crystal & space group & theory & density of states within about 0.2 eV of the Fermi level [states/eV per atom] \\
\hline
PtTa2Zr2 & I4/mmm, no. 139 & HSE & 0.747 \\
AlIn4PSb4 & R3m, no. 160 & HSE & 0.026 \\